Calculated properties

With DFT-PBEsol, we obtain for the tetragonal Al2MoO6(211) surface [P42/mnm] a surface energy of 0.96 J/m².